DFT results

Task: estimate the Boltzmann equation in r²SCAN result for beryllium tungstate (No. 141) (temperature: 300).
Answer: average κ_L (r2SCAN, 300 K) 22.7 W m-1 K-1, lowest principal lattice thermal conductivity at 300 K from the phonon Boltzmann equation with r2SCAN force constants 20.06 W m-1 K-1, max/min LTC anisotropy at 300 K (DFT-r2SCAN + BTE) 1.19, average frequency-normalised phonon linewidth at 300 K (Boltzmann transport, r2SCAN) 1.24 % and off-diagonal share of the lattice thermal conductivity at 300 K from r2SCAN Boltzmann transport 2.39 %

Task: estimate the rev-vdW-DF2 result for Pb3BiAuS5 (Cm).
Answer: ΔE_f -0.39 eV/atom